Computed values

r2SCAN+rVV10 gives cubic scandium monoxide (Fm$\bar{3}$m) a mean atomic volume of 11 Å³ per atom.
DFT-r2SCAN gives MgAg6Al2 (P-3m1) a mean atomic volume of 17 Å³ per atom.
DFT-r2SCAN gives orthorhombic Ba$_{6}$Cu$_{4}$InO$_{10}$Sc$_{3}$Se$_{4}$ (Amm2) a mean atomic volume of 17 Å³ per atom.
DFT-r2SCAN gives hexagonal Na$_{2}$Rb (P6$_{3}$/mmc) a mean atomic volume of 53 Å³ per atom.